Simulation summary

Crystal, System, Method, Remark, "H binding energy for a Fermi level at the top of the Si valence band, measured from interstitial H lying 6.5 Å into the Si (positive means bound) [eV]", Binding energy with respect to the hydrogen interstitial 6.5 Å deep in the silicon (positive when bound) for a Fermi level in the middle of the silicon band gap [eV], Binding energy relative to interstitial H at a depth of 6.5 Å in the Si (positive if bound) with the Fermi level at the Si conduction band minimum [eV]
P on Si's site with added H near the interface of HfO2/SiO2 on Si(001), "3.1 Å deep in Si, interface 1, top SiO2/Si(001) interface", r2SCAN, one site in one model; the passivant doesn't stay bonded at the defect; not checked against measurements, -0.19, 0.57, 0.94